DFT results

AlB2-type BaGa2(11-20) slab (space group P6/mmm), 17.5 Å film | PBEsol | DOS within ~0.2 eV of EF: 0.848 states/eV per atom
Be2Ru (space group P63/mmc), (10-10) surface, 3.7 Å film | r2SCAN | DOS within ~0.2 eV of EF: 0.593 states/eV per atom
Ir2Si (space group Pnma), (001) surface, 3.8 Å film | N12 | DOS within ~0.2 eV of EF: 1.220 states/eV per atom
LuPtAl(001) slab (space group Pnma), 11.5 Å film | HSE06 | DOS within ~0.2 eV of EF: 0.493 states/eV per atom